* monoclinic zirconia (space group P21/c, No. 14), N_O-N_O associate, charge +1, spin 1/2, on the O site with 3 Zr at a mean 2.09 Å and the O site with 3 Zr at a mean 2.09 Å, about C1 symmetry, nucleus: Zr with 5 O at 2.10 to 2.19 Å and 2 N at 2.11 to 2.21 Å, 2.11 Å from the atom with the most spin: DD-PBE0 on HSE06 geometries quadrupole coupling eQVzz/h of ⁹¹Zr -45.5 MHz, net spin on the atom (in its Voronoi cell) -0.001 electrons